DFT results

| crystal | system | functional | remark | result |
|---|---|---|---|---|
| α-cristobalite SiO2(101) slab bearing 4.9 single silanols (≡Si-OH) per square nanometer of surface | band of the symmetric Si-C stretch of CH3 bonded to Si (mixed with the symmetric Si-O stretch of O bonded to two Si; one mode per cell) at the reacting site before the step O-SiMe3* + Sn(NMe2)4 → O-Sn(NMe2)3* + SiMe3(NMe2) (earlier: SiMe3(NMe2) binds at O-H and loses NMe2 as HNMe2), cell area 1.6 nm² | DFT-PBEsol | not checked against measurements; less sure, as it couples to atoms that were held; rough, from few k-points | infrared intensity (per cell, summed over both in-plane directions) 2.2 km/mol |
| otherwise bare Si(001)-2×1 | band of the bend of SiH bonded to two Ge and Si (the higher in wavenumber of 2 such; one mode per cell) at the reacting site after the step SiH2* → SiH* + H* (bridging neighbouring atoms of two dimers in one row (Ge and Ge)), cell area 2.4 nm² | DFT-PBEsol | not checked against measurements; the product may have lower forms; rough, from few k-points | infrared intensity (per cell, summed over both in-plane directions) 4.8 km/mol |
| β-Si3N4(0001) with surface densities of 6.0 nm⁻² for NH2 and 6.0 nm⁻² for NH | band of the antisymmetric N-H stretch of weakly hydrogen-bonded NH2 bonded to Hf and Si (one mode per cell) at the reacting site after the step N-H* + HfBr4 → N-HfBr3* + HBr, cell area 1.5 nm² | rev-vdW-DF2 | not checked against measurements; the product may have lower forms | infrared intensity (per cell, field normal to the surface) 22 km/mol |
| amorphous InGaZnO4 surface model (OH coverage = 6.9 nm⁻²) | band of the bend of OH bonded to Ga and In (mixed with the Al-O stretch of O bonded to Al and two Zn; the 3rd highest in wavenumber of 3 such; one mode per cell) at the reacting site after the step O-H* + O-AlCl2* → (O)2AlCl* + HCl (earlier: AlCl3 monomer binds at O-H and loses Cl as HCl), cell area 1.2 nm² | DFT-PBEsol | not checked against measurements; one small patch, and a learned potential made the glass; other bonds also changed, which the equation doesn't show; the product may have lower forms; rough, from few k-points | infrared intensity (per cell, summed over both in-plane directions) 200 km/mol |